At the DFT (LDA) level, an isolated sheet of BiSb3Te6 in Pm (1 layer thick) shows an electron affinity of 4.5 eV. According to optB86b-vdW, an isolated sheet of romarchite (OSn) (2-layer slab) has an ionization potential of 4.7 eV. Measurements on OSn (P4/nmm) find an ionisation energy of 4.65 eV (film, p-type, measured in air, photoelectron spectroscopy in air).